First-principles data

| Formula | Symmetry | Case | Functional | Remark | Result |
|---|---|---|---|---|---|
| α-ferric fluoride | - | Cl on the F site, 1 of 24 replaced | r2SCAN meta-GGA | not the ground state | substitution energy 2.7 eV |
| ordered MoSe0.5S1.5 | - | sheet | SevenNet-l3i5 (machine-learned potential) | - | energy of formation -0.8 eV per atom |
| Al6AsP5 | P3m1 | neutral missing P atom (site 2 of 5), 36-atom simulation cell | PBEsol0 | - | calculated gap between filled and empty levels 0.000 eV; largest spin moment on one atom 0.068 μB |
| CsCl-type CsAu | Pm-3m | (110) surface, 12.4 Å film | DFT (PBE) | - | mean distance to the nearest neighbour 3.709 Å; distance between the film's outermost nuclei 9.248 Å; shortest distance between two atoms 3.706 Å |